- SnGeS2 (Pmc21), on the lattice of SnGeSe2: rVV10 shear modulus (Hill average) 10.48 GPa, Young's modulus (Hill average) 24.77 GPa, Poisson's ratio (Hill average) 0.181
- orthorhombic K2PbSnIBr5 (Pmmm): vdW-DF-C09 hole mass (harmonic mean over directions) 0.074 m_e